When Ga1 In1 O3 [C2/m, #12] is calculated with SevenNet-0 (machine-learned potential), the heat of formation is -1.66 eV per atom.